{"formula": "tetragonal Ti₅WSi₄", "sg": "P4/mnc", "case": "spin-restricted", "xc": "r2SCAN", "formation energy per atom [eV/atom]": -0.76}
{"formula": "tetragonal ordered LiMg₀.₅Hg₀.₅As", "sg": "P4̄m2", "xc": "r2SCAN", "formation energy per atom [eV/atom]": -0.63}
{"formula": "cubic KIBr₂", "sg": "Pa3̄", "xc": "r2SCAN", "formation energy per atom [eV/atom]": -1.04}
{"formula": "tetragonal EuSiF₆", "sg": "P4₂/mcm", "xc": "r²SCAN+rVV10", "formation energy per atom [eV/atom]": -3.76}
{"formula": "monoclinic Cs₄CrSiP₄", "sg": "C2/m", "xc": "r²SCAN+rVV10", "formation energy per atom [eV/atom]": -0.57}
{"formula": "triclinic CuNiF₆", "sg": "P1̄", "xc": "r²SCAN+U", "formation energy per atom [eV/atom]": -1.74}
{"formula": "orthorhombic YMnAl", "sg": "Amm2", "xc": "r2SCAN", "formation energy per atom [eV/atom]": -0.36}
{"formula": "ScH3", "sg": "Fm-3m", "xc": "PBE", "formation energy per atom [eV/atom]": -0.43}
{"formula": "monoclinic ordered K₀.₅Li₀.₅O", "sg": "C2", "xc": "r2SCAN", "formation energy per atom [eV/atom]": -1.31}
{"formula": "monoclinic Co₅H₃", "sg": "C2/m", "xc": "PBE", "formation energy per atom [eV/atom]": 0.04}
{"formula": "tetragonal MgBeSiO₄", "sg": "I4̄", "xc": "r2SCAN", "formation energy per atom [eV/atom]": -2.99}
{"formula": "monoclinic Cs₂Be₃TeSe₃", "sg": "Cc", "xc": "HSEsol", "formation energy per atom [eV/atom]": -1.00}